crystal; symmetry; case; functional; result
Mg6ZnGa2; Immm; -; r2SCAN meta-GGA; "colour parameter L* 76; a* (CIELAB colour) -15; CIE 1976 b* coordinate -20; colour coordinate C* (CIELAB) 25"
Mg4HfNb3N8; R-3m; -; r2SCAN meta-GGA; "reflectance at a wavelength of 450 nm 32 %; reflectance at a wavelength of 550 nm 18 %; reflectance at a wavelength of 633 nm 9 %; reflectance at a wavelength of 650 nm 7 %"
C4H24Cl7LuN4; Pba2; -; r²SCAN+rVV10; "energy above the convex hull 43 meV/atom; cohesive energy E_c 3.70 eV per atom; crystallographic density D_x 1.98 g/cc"
Fe7Ge; I4/mmm; -; r2SCAN meta-GGA; "plasma energy 4.91 eV; rms band velocity at the Fermi level 4.92 ×10⁵ m/s; electrical resistivity times electron MFP 12.3 ×10⁻¹⁶ Ω m²; lowest Drude plasma frequency 4.67 eV; plasma frequency along the direction where it is highest 5.02 eV; ρ × λ (best axis) 11.1 ×10⁻¹⁶ Ω m²"
BaAu2GeSe4; I222; -; HSE06 hybrid DFT; "theoretical smallest valence-to-conduction band separation at the same k-point 1.04 eV; theoretical electronic band gap E_g with SOC included 1.02 eV; theoretical lowest direct energy gap with spin–orbit effects 1.02 eV"
BaAcPuO6; P-31c; -; r2SCAN meta-GGA; "closest Pu–O contact distance 2.00 Å; closest Ac–O contact distance 2.51 Å; closest Ba–O contact distance 2.72 Å"
NaP15; P-1; -; r²SCAN+rVV10; "C11 41.8 GPa; C12 30.1 GPa; C13 9.4 GPa; C22 126 GPa; C23 10.8 GPa; C33 31.3 GPa"
K2CuUCl8; P2/m; -; r²SCAN+U; "hole effective mass along b 2.0 m₀; hole eff. mass (17° from bc-plane normal) 30 m₀"
SrRuGe3; I4mm; -; r2SCAN meta-GGA; V/N 20.3 Å³/atom
Cu3Pd13S7; R3m; -; r2SCAN meta-GGA; "closest Pd–S contact distance 2.26 Å; closest Cu–S contact distance 2.41 Å"
Rb2MoOF5; I4mm; -; r²SCAN+SOC; spin magnetization μ₀M 0.07 T
Sc3SnN; Cmmm; 119Sn Mössbauer spectrum; r2SCAN meta-GGA; "δ(Sn) relative to CaSnO3 or SnO2 1.70 mm/s; ΔE_Q(Sn) -0.59 mm/s; principal component of the electric field gradient at the tin site 6.94 ×10²¹ V/m²; EFG asymmetry (Sn) 0.40"
InCr2Te4; Fd-3m; -; r²SCAN+rVV10; EFG asymmetry (Te) 0.00
Ta2Nb2Mo3; R-3m; -; r2SCAN meta-GGA; "principal component of the electric field gradient at the niobium site -1.62 ×10²¹ V/m²; EFG asymmetry (Nb) 0.00; modulus of the niobium nuclear quadrupole coupling e²Qq/h 12.5 MHz; frequency of the uppermost Nb NQR line 2.08 MHz"
CrBr2Cl; C2/m; -; r²SCAN+U+rVV10; "effective mass of electrons in the layer plane 6.6 m₀; electron density-of-states effective mass 4.5 m₀; conduction-band effective DOS at 300 K 2.4e+20 cm⁻³; energy separation to the next conduction band of the same spin 0.00 eV; spin splitting between the conduction band edges 1.10 eV; m_h* 2.2 m₀"
HgRh2Se4; Fd-3m; -; r²SCAN shifted to the HSE06 gap; "n_∞ 3.77; high-frequency dielectric constant 14.2; index of refraction at 589 nm 4.55; direct-transition absorption onset at α = 1 × 10⁴ cm⁻¹ 1.20 eV; theoretical blueshift of the absorption onset from the bandgap 0.25 eV; direct-transition absorption onset at α = 10 × 10⁴ cm⁻¹ 1.62 eV"